Computed values

Sr5Pt3 [P4/ncc] / DFT-r2SCAN / Fermi-level DOS projected onto Sr 4d orbitals (per eV per Sr atom): 0.33 / Fermi-level DOS projected onto Pt 5d orbitals (per eV per Pt atom): 0.075
BaSrInSn [Amm2, orthorhombic] / DFT-r2SCAN / Fermi-level DOS projected onto Ba 5d orbitals (per eV per Ba atom): 0.47 / Fermi-level DOS projected onto Sr 4d orbitals (per eV per Sr atom): 0.30 / Fermi-level DOS projected onto In 5s orbitals (per eV per In atom): 0.014 / Fermi-level DOS projected onto In 5p orbitals (per eV per In atom): 0.66 / Fermi-level DOS projected onto Sn 5s orbitals (per eV per Sn atom): 0.001 / Fermi-level DOS projected onto Sn 5p orbitals (per eV per Sn atom): 0.18